PET-OMat-S (machine-learned potential) run on hexagonal magnesium palladium aluminum germanide Mg₃PdAl₃Ge₂ [P6̄2m, hexagonal] finished: average volume per atom = 18.0 Å3/atom
DFT-HSE06 run on orthorhombic La₂TaN₃O [Immm, orthorhombic] finished: average volume per atom = 14.7 Å3/atom
SevenNet-l3i5 (machine-learned potential) run on trigonal palladium sulfide Pd₆S [P3̄1c, trigonal], neutral native Pd interstitial (Pdᵢ), Pd-rich environment, 42 atoms per supercell finished: formation energy E_f = 2.44 eV
DFT-r2SCAN run on orthorhombic disilver sulfide (Ag₂S) [P2₁2₁2₁, orthorhombic], (001) face, 7.1 Å thick film finished: surface energy = 0.35 J/m^2
DFT-r2SCAN run on monoclinic intermetallic Ca₃Pd₂Sn₃ [C2/m, monoclinic], (010) face, 11.5 Å thick film finished: work function Φ = 4.03 eV
DFT-PBEsol run on orthorhombic intermetallic SrZnGa₂ [Cmcm, orthorhombic] (remark: without LO-TO splitting) finished: maximum zone-center phonon frequency (no LO-TO splitting) = 201 cm-1
SCAN+rVV10 run on monoclinic GaAl₅As₃Sb₃ [Cm, monoclinic], neutral vacant Sb site (Va_Sb) (site 3 of 3), relative to the pure elements, supercell of 24 atoms (remark: doubtful: it includes the strain energy of another functional's geometry) finished: formation energy E_f = 3.50 eV
DFT (LDA) run on monoclinic cadmium mercury telluride Cd₃Hg₂Te₅ [Cm, monoclinic], S-on-Te substitution (S_Te) (next to 4 Cd), 1 of 15 replaced (remark: doubtful: it includes the strain energy of another functional's geometry) finished: substitution energy E_sub = -0.42 eV
WC run on orthorhombic Ag₃SiTe₄ [Pmn2₁, orthorhombic] finished: D(E) averaged from about 0.4 eV below to about 0.4 eV above E_F = 0.490 states/eV per atom
DFT-PBEsol run on tetragonal uranium oxide selenide (UOSe) [P4/nmm, tetragonal], neutral Li interstitial (Liᵢ), cell size N_atoms = 24 finished: maximum host-atom displacement = 0.119 angstrom
DFT-r2SCAN run on Ni2SnSb [Pmmn], Cd substituting for Sb, 1 in 8 finished: substitution energy E_sub = 0.73 eV
mBEEF run on CaRhSb2 [R3m] (remark: doubtful: it includes the strain energy of another functional's geometry) finished: formation energy per atom = -0.75 eV/atom
DD-PBE0 run on triclinic RbTeS₂ [P1, triclinic] finished: calculated electronic band gap = 2.05 eV
DFT-PBEsol run on Co2ZnGe [P4/mmm], Pd substituting for Co, 1 in 16 finished: spin polarization near the Fermi level = 0.69 %, net spin magnetisation per cell = 0.268 Bohr magnetons, maximum local spin moment = 0.198 Bohr magnetons
DFT-r2SCAN run on rhombohedral intermetallic Mn₃Fe₃Co [R3m, rhombohedral], (112̄0) face, 3.6 Å thick film (remark: not the ground state) finished: magnetic moment per atom = 3.28 Bohr magnetons per atom
DFT-r2SCAN run on tetragonal cobalt distannide (CoSn₂) [I4/mcm, tetragonal], Cu-on-Co substitution (Cu_Co), 1 of 8 replaced finished: substitution energy E_sub = 0.18 eV